With DFT (r2SCAN), we obtain for an ordered alloy with Y substituting for 1 of 8 Al atoms in aluminium nitride [#186] (WZ structure, P3m1 Al7YN8 cell, charge state q = 0) (remark: good to about 1 Å³) a misfit volume per Y solute atom with respect to the pure host of 13.7 Å^3.